{"formula": "ZnCuSi", "sg": "F-43m, No. 216", "xc": "SevenNet-l3i5 (machine-learned potential)", "enthalpy of formation [eV per atom]": 0.09}
{"formula": "AuNiTe2", "sg": "R-3m, No. 166", "xc": "HSE06", "remark": "doubtful: it includes the strain energy of another functional's geometry", "enthalpy of formation [eV per atom]": -0.08}
{"formula": "HfRuN", "sg": "P4/nmm, No. 129", "xc": "HSE06", "enthalpy of formation [eV per atom]": -1.11}
{"formula": "Ba2AlTaO6 (barium aluminum tantalate)", "sg": "Fm-3m, No. 225", "xc": "r2SCAN+D3(BJ)", "enthalpy of formation [eV per atom]": -3.35}
{"formula": "ordered Ta0.5Nb0.5Mo5", "sg": "C2/m, No. 12", "xc": "r2SCAN+SOC", "remark": "doubtful: it includes the strain energy of another functional's geometry", "enthalpy of formation [eV per atom]": -0.08}
{"formula": "ordered Zn0.5Hg0.5S0.5Se0.5", "sg": "Cc, No. 9", "xc": "PBEsol", "enthalpy of formation [eV per atom]": -0.47}
{"formula": "PtAgCu2", "sg": "Fm-3m, No. 225", "xc": "PBEsol", "enthalpy of formation [eV per atom]": -0.04}
{"formula": "ZnYAl4", "sg": "Immm, No. 71", "xc": "SG4", "enthalpy of formation [eV per atom]": -0.21}
{"formula": "ordered In0.25Al0.25Ga0.5P", "sg": "Amm2, No. 38", "xc": "r2SCAN+D4", "enthalpy of formation [eV per atom]": -0.51}
{"formula": "RhCu", "sg": "R-3m, No. 166", "xc": "HSE06", "enthalpy of formation [eV per atom]": 0.07}
{"formula": "LaLiOSe", "sg": "P4/nmm, No. 129", "xc": "MS1", "enthalpy of formation [eV per atom]": -2.59}
{"formula": "WAg2Cu", "sg": "I4/mmm, No. 139", "xc": "LDA", "enthalpy of formation [eV per atom]": 0.77}
{"formula": "Li7O2I3", "sg": "I4/mmm, No. 139", "xc": "WC", "enthalpy of formation [eV per atom]": -1.66}
{"formula": "MgGeO3", "sg": "C2/m", "xc": "optB86b-vdW", "remark": "doubtful: it includes the strain energy of another functional's geometry", "enthalpy of formation [eV per atom]": -2.36, "experiment": "MgGeO3 (phase not stated): formation enthalpy -1208.3 kJ/mol, or -2.5046 eV/atom (298 K)"}
{"formula": "ordered MoSe1.25Te0.75", "sg": "P3m1, No. 156", "xc": "r2SCAN+rVV10+SOC", "enthalpy of formation [eV per atom]": -0.55}
{"formula": "NaGaSnO4", "sg": "I-4, No. 82", "xc": "PBEsol", "enthalpy of formation [eV per atom]": -1.69}
{"formula": "HfSnTe4", "sg": "C2/m, No. 12", "xc": "PBEsol", "remark": "doubtful: it includes the strain energy of another functional's geometry", "enthalpy of formation [eV per atom]": -0.43}
{"formula": "WV3S8", "sg": "P-6m2, No. 187", "xc": "HSE06+D3(BJ)", "enthalpy of formation [eV per atom]": -1.11}
{"formula": "LuNi2P2", "sg": "P-3m1, No. 164", "xc": "PET-OMat-S (machine-learned potential)", "enthalpy of formation [eV per atom]": -0.93}
{"formula": "ordered CdS0.2Se0.4Te0.4", "sg": "R3m, No. 160", "xc": "r2SCAN", "enthalpy of formation [eV per atom]": -0.54}
{"formula": "SbSeBr", "sg": "P21/m", "xc": "r2SCAN+D3(BJ)", "enthalpy of formation [eV per atom]": -0.55}
{"formula": "W3Mn", "sg": "Cmmm, No. 65", "xc": "r2SCAN", "enthalpy of formation [eV per atom]": 0.10}
{"formula": "IrAlCu6", "sg": "P4/mmm", "xc": "HSE06", "remark": "doubtful: it includes the strain energy of another functional's geometry", "enthalpy of formation [eV per atom]": -0.04}
{"formula": "CsCP", "sg": "R3m", "xc": "HSE06", "enthalpy of formation [eV per atom]": 0.51}
{"formula": "Fr3Cs3H2Br4", "sg": "C2/m, No. 12", "xc": "PBEsol", "enthalpy of formation [eV per atom]": -1.28}
{"formula": "CaGeF6", "sg": "R-3", "xc": "RPA@r2SCAN", "enthalpy of formation [eV per atom]": -3.23}
{"formula": "BaCu4P2", "sg": "R-3m, No. 166", "xc": "optB88-vdW", "enthalpy of formation [eV per atom]": -0.40}
{"formula": "PdAu2Ga", "sg": "Fmmm, No. 69", "xc": "HSE06", "enthalpy of formation [eV per atom]": -0.36}
{"formula": "BiSbS2O6F2", "sg": "Pm, No. 6", "xc": "SevenNet-0 (machine-learned potential)", "enthalpy of formation [eV per atom]": -1.51}
{"formula": "half-Heusler ZrRuTe", "xc": "PET-MAD-S 1.6 (machine-learned potential)", "enthalpy of formation [eV per atom]": -0.76}
{"formula": "BaMgAg2In", "sg": "I-4m2", "xc": "PBEsol", "enthalpy of formation [eV per atom]": -0.28}
{"formula": "ordered Al0.5Ga0.5AsO4", "sg": "I-4m2, No. 119", "xc": "PBEsol+D3", "enthalpy of formation [eV per atom]": -1.62}